DFT results

Calculations on Si on C's site next to Ti on Si's site in 4H-SiC [P63mc] (4H polytype, charge -1, Cs but nearly C3v symmetry) with HSE06 at r2SCAN's lattice yield an average Si–Si bond length over 3 bonds to the defect Si of 2.171 angstrom.